Calculated properties

With LAK ΔSCF on r2SCAN geometries, we obtain for amorphous In-Ga-O with In:Ga = 2:1 (non-defective cell, melt-quench realization 4) (remark: such values missed their lab check; a learned potential made the glass) a change in the site-averaged binding-energy spacing ΔE<sub>B</sub>(O 1s − In 3d) on going from crystalline In<sub>2</sub>O<sub>3</sub> to the sample of -0.03 eV and a Δ(ΔBE) vs. crystalline β-Ga<sub>2</sub>O<sub>3</sub> (mean O 1s BE minus mean Ga 2p BE) of -0.45 eV.